Computed values

PBEsol+SOC gives Fe substituting for Ni (10-fold site) in LaZrNi4Ga2 [P-6m2] (25% Fe) a DOS within ~0.4 eV of EF of 0.949 states/eV per atom, a M_tot per cell of 1.985 Bohr magnetons, a max. atomic spin moment ms of 2.056 Bohr magnetons and a largest single-atom μ_orb (magnitude) of 0.087 Bohr magnetons.
HSE06 hybrid DFT predicts that Y4Pd3Ge [Pmm2] has a DOS within ~0.4 eV of EF of 0.555 states/eV per atom.
WC predicts that NbMoCr2N2 [P4mm] has a DOS within ~0.4 eV of EF of 0.512 states/eV per atom.
r2SCAN meta-GGA gives Zr2TiIr2In3 [Amm2] a DOS within ~0.4 eV of EF of 0.396 states/eV per atom.
vdW-DF-cx predicts that Fe_Ni⁰ (next to 4 B, 1 Fe and 10 Ni) in FeNi3B2 [C2] (simulation box of 36 atoms) has a DOS within ~0.4 eV of EF of 0.731 states/eV per atom, a spin polarization around the Fermi energy of -26.85 %, a M_tot per cell of 14.93 Bohr magnetons and a max. atomic spin moment ms of 1.982 Bohr magnetons.
HSE06 hybrid DFT gives Sn_Au⁰ in AuSnSb [P3m1] (simulation box of 27 atoms) a DOS within ~0.4 eV of EF of 0.448 states/eV per atom.
GGA-PBEsol predicts that V_Ta⁰ (next to 4 Ta and 4 Ti) in TiTa3 [P4/mmm] (simulation box of 32 atoms) has a DOS within ~0.4 eV of EF of 1.426 states/eV per atom.
HSE06 hybrid DFT predicts that Zn substituting for Si in FeAl3Si2 [Pbcn] (1 in 8) (remark: doubtful: the average over energy may be far from the value at the Fermi level itself, and can even change the other way) has a DOS within ~0.4 eV of EF of 0.180 states/eV per atom.
GGA-PBEsol gives a neutral Zr vacancy (site 2 of 2) in MgZr3N [Pmmm] (30-atom cell) a DOS within ~0.4 eV of EF of 0.692 states/eV per atom.
r2SCAN meta-GGA gives Zr_Y⁰ in Y2ZrZn3 [P-3m1] (simulation box of 36 atoms) a DOS within ~0.4 eV of EF of 0.839 states/eV per atom.
GGA-PBEsol gives Ca_La⁰ in CaLaY2Ru [P4/mmm] (simulation box of 30 atoms) a DOS within ~0.4 eV of EF of 1.005 states/eV per atom.
DFT-LDA predicts that Y3Zn2Al7 [R-3m] (remark: doubtful) has a DOS within ~0.4 eV of EF of 0.354 states/eV per atom.
HSE06 hybrid DFT gives V_Mg⁰ (next to 10 Mg and 2 Zr) in Mg14ZrNi [P-6m2] (simulation box of 32 atoms) a DOS within ~0.4 eV of EF of 0.382 states/eV per atom.
r2SCAN meta-GGA predicts that La2Ni3Pd3Au [Cm] has a DOS within ~0.4 eV of EF of 0.729 states/eV per atom.
HSE06 hybrid DFT gives full-Heusler Co2MnGa a DOS within ~0.4 eV of EF of 0.592 states/eV per atom, a spin polarization around the Fermi energy of -50.94 % and a max. atomic spin moment ms of 3.598 Bohr magnetons. When it is measured, the ordered moment is 3 μB (L21, for Mn).
r²SCAN+rVV10 predicts that Se substituting for O in CaMn3V4O12 [Im-3] (1 in 24) has a DOS within ~0.4 eV of EF of 0.290 states/eV per atom, a spin polarization around the Fermi energy of 99.92 %, a M_tot per cell of 38 Bohr magnetons and a max. atomic spin moment ms of 4.141 Bohr magnetons.
r2SCAN meta-GGA predicts that Zn_Ti (12-fold site) in Ti5Te4 [I4/m] (1 out of 15) has a DOS within ~0.4 eV of EF of 0.770 states/eV per atom.
r2SCAN meta-GGA predicts that Y_Al⁰ (11-fold site) in YRhAl5 [P4/mmm] (simulation box of 56 atoms) (remark: doubtful) has a DOS within ~0.4 eV of EF of 0.255 states/eV per atom.
OFR2 predicts that Rh_Pt (site 4 of 4) in ordered PtS0.25Se1.75 [P3m1] (1 out of 12) has a DOS within ~0.4 eV of EF of 0.184 states/eV per atom.
LAK gives a neutral H interstitial in Sr3Ca2Al5Sn [P-6m2] (33-atom cell) a DOS within ~0.4 eV of EF of 0.402 states/eV per atom.
HSE12s predicts that a neutral Cu vacancy (site 4 of 4) in MgY3Cu8 [Cm] (36-atom cell) has a DOS within ~0.4 eV of EF of 0.495 states/eV per atom.
r²SCAN+SOC predicts that Sr_Ca in CaFeCoC2 [I-4m2] (1 out of 5) has a DOS within ~0.4 eV of EF of 0.406 states/eV per atom.
GGA-PBEsol gives tantalum metal [P6_3/mmc] a DOS within ~0.4 eV of EF of 0.716 states/eV per atom.
r²SCAN+D3(BJ) predicts that v_V⁰ (8-fold site) in V5P3 [P6_3/mcm] (simulation box of 32 atoms) has a DOS within ~0.4 eV of EF of 0.839 states/eV per atom.
r²SCAN+D3(BJ) gives HfSeTe [Cm] a DOS within ~0.4 eV of EF of 0.144 states/eV per atom.
HSE06 hybrid DFT predicts that Nb14WPt [Cmmm] has a DOS within ~0.4 eV of EF of 0.826 states/eV per atom.
OFR2 gives V_Rh⁰ in Hf3Rh2NiInAl2 [Cm] (simulation box of 27 atoms) a DOS within ~0.4 eV of EF of 0.519 states/eV per atom.
WC gives Ga_Ge⁰ (site 2 of 3) in La2Zn3GaGe4 [P-4m2] (simulation box of 30 atoms) a DOS within ~0.4 eV of EF of 0.337 states/eV per atom.
r²SCAN+SOC predicts that Zn_Sn (site 1 of 2) in TiPt12Sn3 [P4/mmm] (1 out of 6) has a DOS within ~0.4 eV of EF of 0.394 states/eV per atom.
vdW-DF2 predicts that V_Pt⁰ in BaPtZn3 [I4mm] (simulation box of 25 atoms) has a DOS within ~0.4 eV of EF of 0.522 states/eV per atom.
HSE12s predicts that Y_i⁰ in Y5Sc3 [P4mm] (simulation box of 32 atoms) has a DOS within ~0.4 eV of EF of 1.366 states/eV per atom.
r²SCAN+rVV10 predicts that CoPt3Cu4 [P-1] has a DOS within ~0.4 eV of EF of 0.444 states/eV per atom, a spin polarization around the Fermi energy of -22.83 % and a max. atomic spin moment ms of 2.093 Bohr magnetons.